Crystal & Symmetry & System & Method & Result & measured \\
\hline
InCu$_{3}$ & P6$_{3}$/mmc & - & r²SCAN & D$_{calc}$ 9.18 g/cm³; ΔE vs. competing phases 21 meV per atom; atomization energy per atom 3.53 eV atom⁻¹; DOS at E$_{F}$ 0.32 per eV per atom & - \\
Mo$_{16}$YO$_{44}$ & P1 & - & r2SCAN+U & D$_{calc}$ 4.06 g/cm³; ΔE vs. competing phases 3 meV per atom & - \\
Zr$_{2}$CS MAX phase & - & - & r²SCAN & D$_{calc}$ 6.06 g/cm³; ΔE vs. competing phases -55 meV per atom; atomization energy per atom 7.03 eV atom⁻¹; DOS at E$_{F}$ 0.17 per eV per atom & density 6.2 g/cm³ (theoretical density from lattice parameters) \\
TiCo7 & P-6m2 & - & r²SCAN & D$_{calc}$ 8.59 g/cm³; ΔE vs. competing phases 108 meV per atom; atomization energy per atom 4.69 eV atom⁻¹; DOS at E$_{F}$ 0.89 per eV per atom & - \\
GeAsSe & Pnna & - & r2SCAN+rVV10 & D$_{calc}$ 4.88 g/cm³; ΔE vs. competing phases -23 meV per atom; atomization energy per atom 3.48 eV atom⁻¹ & density 5.03 g/cm³ (X-ray density, X-ray diffraction) \\
SnZn$_{2}$S$_{4}$ & I$\bar{4}$ & - & r²SCAN & D$_{calc}$ 4.00 g/cm³; ΔE vs. competing phases 45 meV per atom; atomization energy per atom 3.30 eV atom⁻¹ & - \\
Ni$_{4}$CaAs$_{2}$ & P4$_{2}$/mnm & - & r²SCAN & D$_{calc}$ 7.22 g/cm³; ΔE vs. competing phases 16 meV per atom; atomization energy per atom 4.31 eV atom⁻¹; DOS at E$_{F}$ 0.70 per eV per atom & - \\
Bi$_{2}$Sr$_{3}$O$_{6}$ & I4/mmm & - & r²SCAN & D$_{calc}$ 6.56 g/cm³; ΔE vs. competing phases 172 meV per atom; atomization energy per atom 4.57 eV atom⁻¹ & - \\
Nb$_{4}$KO$_{5}$F & P4/mmm & - & r²SCAN & D$_{calc}$ 5.83 g/cm³; ΔE vs. competing phases -21 meV per atom; atomization energy per atom 6.33 eV atom⁻¹; DOS at E$_{F}$ 0.18 per eV per atom & - \\
Pd$_{3}$NiMg$_{4}$ & R$\bar{3}$m & spin-unpolarized & r²SCAN & D$_{calc}$ 6.48 g/cm³; atomization energy per atom 3.52 eV atom⁻¹; DOS at E$_{F}$ 0.477 per eV per atom & - \\
LuB2C & Pbam & - & r²SCAN & D$_{calc}$ 8.59 g/cm³; ΔE vs. competing phases -15 meV per atom; atomization energy per atom 6.71 eV atom⁻¹; DOS at E$_{F}$ 0.18 per eV per atom & - \\
Al$_{2}$Ca$_{5}$ & R$\bar{3}$m & - & r²SCAN & D$_{calc}$ 1.88 g/cm³; ΔE vs. competing phases 26 meV per atom; atomization energy per atom 2.68 eV atom⁻¹; DOS at E$_{F}$ 0.27 per eV per atom & - \\
VSc$_{3}$O$_{6}$ & Ia$\bar{3}$ & - & r2SCAN+U & D$_{calc}$ 4.06 g/cm³; ΔE vs. competing phases 14 meV per atom & - \\
IrSc$_{2}$O$_{6}$ & P4$_{2}$/mnm & - & r²SCAN & D$_{calc}$ 5.98 g/cm³; ΔE vs. competing phases 47 meV per atom; atomization energy per atom 6.00 eV atom⁻¹ & - \\
SrHgSn & P63mc & - & r2SCAN+rVV10 & D$_{calc}$ 7.88 g/cm³; ΔE vs. competing phases -40 meV per atom; atomization energy per atom 2.70 eV atom⁻¹; DOS at E$_{F}$ 0.08 per eV per atom & - \\
LiSiB & P6$_{3}$mc & - & r²SCAN & D$_{calc}$ 2.45 g/cm³; ΔE vs. competing phases 110 meV per atom; atomization energy per atom 4.24 eV atom⁻¹ & - \\
half-Heusler BiNiZr & - & - & r²SCAN & D$_{calc}$ 9.81 g/cm³; ΔE vs. competing phases 88 meV per atom; atomization energy per atom 4.58 eV atom⁻¹; DOS at E$_{F}$ 0.65 per eV per atom & - \\
Co$_{7}$Ge & Pmm2 & - & r²SCAN & D$_{calc}$ 9.15 g/cm³; ΔE vs. competing phases 54 meV per atom; atomization energy per atom 4.59 eV atom⁻¹; DOS at E$_{F}$ 0.66 per eV per atom & - \\
Au$_{8}$Sc & I4/mmm & - & r²SCAN & D$_{calc}$ 16.81 g/cm³; ΔE vs. competing phases 50 meV per atom; atomization energy per atom 3.76 eV atom⁻¹; DOS at E$_{F}$ 0.39 per eV per atom & - \\
IrZr$_{4}$ & P$\bar{4}$2$_{1}$c & - & r²SCAN & D$_{calc}$ 8.50 g/cm³; ΔE vs. competing phases 187 meV per atom; atomization energy per atom 6.25 eV atom⁻¹; DOS at E$_{F}$ 1.34 per eV per atom & - \\
V$_{3}$Se$_{4}$ & C2/m & - & r²SCAN & D$_{calc}$ 5.73 g/cm³; ΔE vs. competing phases -31 meV per atom; atomization energy per atom 4.49 eV atom⁻¹; DOS at E$_{F}$ 0.10 per eV per atom & - \\
Ca3CrN3 & Cmcm & - & r²SCAN & D$_{calc}$ 3.30 g/cm³; ΔE vs. competing phases -51 meV per atom; atomization energy per atom 4.53 eV atom⁻¹ & - \\
Mn$_{4}$LaSi$_{2}$ & Cmmm & - & r²SCAN & D$_{calc}$ 5.54 g/cm³; ΔE vs. competing phases 41 meV per atom; atomization energy per atom 4.15 eV atom⁻¹; DOS at E$_{F}$ 0.53 per eV per atom & - \\
Rh$_{4}$Fe$_{3}$Ge & P4/mmm & - & r²SCAN & D$_{calc}$ 10.15 g/cm³; ΔE vs. competing phases 20 meV per atom; atomization energy per atom 5.26 eV atom⁻¹; DOS at E$_{F}$ 0.37 per eV per atom & - \\